DFT results

* SbP in P-1, neutral P interstitial, 36-atom cell, Sb-rich: r²SCAN+D3(BJ) (remark: doubtful: it includes the strain energy of another functional's geometry) formation energy 0.65 eV
* Ti4TaN4 in I4/m, neutral Ta vacancy, 36-atom cell, from the pure elements: PET-MAD-S 1.6 (machine-learned potential) formation energy 2.29 eV
* Cr3MoV4 in Pmmm, no. 47, neutral vacant vanadium site (next to 4 Cr and 4 Mo), 32-atom supercell, elemental reference states: PBEsol formation energy 3.58 eV
* SnGe3Te4 in Pm, no. 6, neutral vacant tin site, 32-atom supercell, elemental reference states: r²SCAN+SOC (remark: doubtful: it includes the strain energy of another functional's geometry) formation energy 0.44 eV
* RuNiAl12 in Amm2, neutral Ni interstitial, 28-atom cell, from the pure elements: LAK (remark: doubtful: it includes the strain energy of another functional's geometry) formation energy -0.55 eV
* GaCoLa3S7 in P6_3, no. 173, neutral interstitial copper atom, 24-atom supercell, elemental reference states: MACE-MPA-0+D3(BJ) (machine-learned potential) formation energy 0.77 eV
* Al4CuCoTi2 in R-3m, no. 166, neutral copper antisite on the titanium site, 32-atom supercell, elemental reference states: PBEsol formation energy -1.41 eV
* Sc2GeSe4 in R3m, neutral Sc vacancy (site 1 of 2), 28-atom cell, from the pure elements: LDA (remark: doubtful: it includes the strain energy of another functional's geometry) formation energy 5.75 eV
* RhKRb2Cl6 in P-3m1, no. 164, neutral interstitial hydrogen atom, 30-atom supercell, elemental reference states: r²SCAN+D3(BJ)-ATM (remark: doubtful: it includes the strain energy of another functional's geometry) formation energy 1.11 eV
* Al6Ti in C2/m, no. 12, neutral vacant titanium site, 56-atom host supercell, Ti-rich regime: r2SCAN formation energy 1.87 eV
* GeSi5 in R3, no. 146, neutral vacant germanium site (site 2 of 2), 48-atom host supercell, Si-rich regime: SevenNet-l3i5 (machine-learned potential) formation energy 2.42 eV
* Cr4MoHf in F-43m, no. 216, neutral vacant hafnium site, 24-atom supercell, elemental reference states: HSE06 (remark: doubtful: it includes the strain energy of another functional's geometry) formation energy 4.29 eV